{"compound": "tetragonal InAl4P2As3", "space_group": "No. 119", "system": "zinc-for-indium substitution, 1 in 5", "method": "GGA-PBEsol", "remark": "doubtful: the moment doesn't fit the electron count, so bands are partly filled on this k-mesh", "calculated largest energy gap near the Fermi level [eV]": 1.108, "calculated occupied-unoccupied gap [eV]": 0.000}
{"compound": "tetragonal TiFe2Al5", "space_group": "No. 139", "system": "(100) surface, 3.9 Å film", "method": "HSE", "net spin moment [μB/atom]": 0.77}
{"compound": "rhombohedral CdHg3SeS3", "space_group": "No. 160", "method": "r²SCAN", "mean atomic volume [Å3/atom]": 26.8}
{"compound": "trilayer nickelate La4Ni3O8", "system": "selenium-for-nickel substitution (site 2 of 2), 1 in 6", "method": "DFT-LDA", "remark": "doubtful", "spin polarization near EF [%]": -25.86}
{"compound": "ilmenite-type ZnSiO3", "system": "antimony-for-silicon substitution, 1 in 8", "method": "DFT-LDA", "remark": "doubtful: it includes the strain energy of another functional's geometry", "substitution energy E_sub [eV]": 6.52}
{"compound": "Pt2Sn5", "system": "(10-11) surface slab, about 8 Å thick, with Ge for the outermost Sn", "method": "SG4", "calculated electronic band gap [eV]": 0.00}
{"compound": "tetragonal Sr4Mg3Al", "space_group": "No. 123", "system": "neutral vacancy on the magnesium sublattice (8-fold site), 32-atom cell", "method": "HSEsol", "electronic density of states near the Fermi level (within about 0.4 eV) [states/eV per atom]": 0.643}
{"compound": "monoclinic MgC2O4", "space_group": "No. 14", "system": "lithium-for-magnesium substitution, 1 in 4", "method": "DD-r2SCANH", "calculated occupied-unoccupied gap [eV]": 4.191, "total spin magnetic moment of the cell [μB]": 1, "maximum local spin moment [μB]": 0.129}